DFT results

Compound  System  Method  Remark  C_Q(¹⁷O) [MHz]  Electric field gradient asymmetry parameter
amorphous InGaZnO4  O atom (bonded to 3 In; 2.94 Å from the defect) at an O vacancy holding one H (charge +1; as H on metal; the missing O was bonded to 3 In and 1 Zn; nearest metals Zn at 1.8 Å, In at 2.1 Å, In at 2.4 Å, In at 2.5 Å and Ga at 3.6 Å)  r2SCAN meta-GGA  such values missed their lab check; a learned potential made the glass  5.10  0.71
Ga2O3 (amorphous)  O atom (bonded to 3 Ga at 1.78 to 2.27 Å), melt-quench model no. 1, without defects  r2SCAN meta-GGA  such values missed their lab check; a learned potential made the glass; the sign means little, as η is near 1  5.89  0.94
In2O3 (amorphous)  O atom (of a hydroxyl; neighbours In at 2.24 Å (which has 5 O), In at 2.31 Å (6 O), In at 2.44 Å (5 O); H at 0.972 Å; 0.97 Å from the defect) at interstitial H (charge -1; as a hydroxyl; nearest metals In at 2.6 Å, In at 2.7 Å, In at 2.7 Å, In at 3.2 Å and In at 3.2 Å)  LAK on r2SCAN geometries  such values missed their lab check; a learned potential made the glass; it may ionize in a larger cell; metals trap two of the electrons, and in HSE06 such forms are almost never as stable as charge +1; includes a lasting rearrangement of the glass  -6.70  0.29